Computed values

Calculations on the (100) surface of RaBiO2I (Cmcm) (9.2 Å film) with HSE06 yield a VBM depth below vacuum of 5.02 eV.